First-principles data

regular In–O bond near the a-SiO2/a-InGaZnO4 interface (model 2), 0.4 Å into the amorphous SiO2 from interface 1, total charge 0, reaction: among the atoms of In-O + H2, a step that breaks H-H and forms In-H and O-H; RPBE (remark: one path at one site in one model; not checked against measurements); energy of reaction (final minus initial state) 1.43 eV
As dangling bond backed by one As atom, one Ga atom and one In atom near the Al2O3 interface with the As-terminated (001) face of In0.5Ga0.5As, 1.4 Å into the In0.5Ga0.5As from interface 2, the lower As-terminated (001) face of In0.5Ga0.5As against Al2O3, total charge +1, reaction: As-H + H in a bond of the channel → bare As + H2; HISS (remark: one path at one site in one model; the bonds that change differ from those named; an end point may not be fully relaxed; the path dips below its end; the reactants have a lower arrangement; the products have a lower arrangement; not checked against measurements); energy of reaction (final minus initial state) 0.83 eV
an O vacancy near the interface of amorphous HfO2 on amorphous SiO2, 2.0 Å into the amorphous HfO2 from interface 1, total charge 0, reaction: among the atoms of the O vacancy + H2, a step that breaks Hf-H, Hf-O, Hf-H, Hf-O, Hf-O and Hf-H and forms Hf-O, Hf-H, Hf-O, Hf-O, Hf-O, Hf-O, Hf-H, Hf-H and O-Si; HSE06 hybrid DFT (remark: one path at one site in one model; may include a change elsewhere in the stack; the start differs between HSE06 and r2SCAN; not checked against measurements); energy of reaction (final minus initial state) -0.34 eV
a Si dangling bond (backed by two O and one Si) near the interface of SiO2 on Si(110), 1.4 Å into the amorphous SiO2 from interface 1, total charge 0, reaction: Si-H → H in one of that atom's back bonds; HISS (remark: one path at one site in one model; the bonds that change differ from those named; the same calculation in HSE06 missed its lab check); energy of reaction (final minus initial state) 1.93 eV
near-interface regular Zn–O bond, a-Al2O3 on a-InGaZn4O7, 0.2 Å into the amorphous Al2O3 from interface 1, total charge 0, reaction: among the atoms of Zn-O + HF, a step that breaks Zn-O, O-H, O-Al, Al-O, Al-O, Al-O, Al-O and F-H and forms Ga-O, O-Al, O-Al, O-Al, Al-O, Al-F, Al-O, Al-O, Al-O, Al-F, Al-O and O-H; HSE06 hybrid DFT (remark: one path at one site in one model; an end point may not be fully relaxed; may include a change elsewhere in the stack; the path dips below its start; the products have a lower arrangement; not checked against measurements); energy of reaction (final minus initial state) -0.67 eV
V_O near the interface of HfO2/SiO2 on Si0.75Ge0.25(001) pseudomorphically strained to Si, 2.6 Å into the amorphous SiO2 from interface 1, the upper (001) face of Si0.75Ge0.25 against SiO2, total charge +1, reaction: among the atoms of Si-H-Si, a step that breaks Si-H and forms O-H; HSE06 hybrid DFT (remark: one path at one site in one model; not checked against measurements); energy of reaction (final minus initial state) 1.15 eV
near-interface N dangling bond back-bonded to two Ga and one Al for Si3N4 on polar Al0.25Ga0.75N faces, 0.8 Å into the Al0.25Ga0.75N from interface 2, the N face, (000-1), of Al0.25Ga0.75N against Si3N4, total charge 0, reaction: N• + H2 → N-H + H; r²SCAN+rVV10 (remark: one path at one site in one model; the released atom ends up bonded, not free; not checked against measurements); energy of reaction (final minus initial state) -0.54 eV
Si dangling bond back-bonded to three O atoms near the interface of SiO2 on the polar (0001) and (000-1) faces of 4H-SiC, 4.6 Å into the amorphous SiO2 from interface 1, the Si face, (0001), of 4H-SiC against SiO2, total charge 0, reaction: Si• + HF → Si-F + H; r²SCAN+rVV10 (remark: one path at one site in one model; the released atom ends up bonded, not free; an end point may not be fully relaxed; the reactants have a lower arrangement; not checked against measurements); energy of reaction (final minus initial state) -3.30 eV